braggite Pt3PdS4; r2SCAN; formation energy from the elements: -0.50 eV per atom
monoclinic Sc6SbP2S3 (No. 12); r2SCAN; formation energy from the elements: -1.80 eV per atom
tetragonal NpCs4O5 (No. 87); r²SCAN+rVV10; formation energy from the elements: -2.37 eV per atom
TaNi4Zn3 (P4/mmm); r2SCAN; formation energy from the elements: -0.24 eV per atom
monoclinic PdTa2Se4S2 (No. 12); r²SCAN+rVV10; formation energy from the elements: -0.86 eV per atom
monoclinic SnAsTe3 (No. 11); r²SCAN+rVV10; formation energy from the elements: -0.09 eV per atom
Mg2RhPt (P4/mmm); r2SCAN; formation energy from the elements: -0.72 eV per atom
cubic Co2TiMg3 (No. 227); r2SCAN; formation energy from the elements: -0.04 eV per atom